Task: estimate the r2SCAN+rVV10 result for a LaZn(111)/CaCrO4(110) stack (remark: this method failed a lab check: work of separation).
Answer: work of separation 3.10 J/m²

Task: estimate the r2SCAN+rVV10 result for a LaRh2(110)/NbAs2(001) stack.
Answer: work of separation 3.47 J/m², shortest distance across 2.34 Å and contact potential -1.13 eV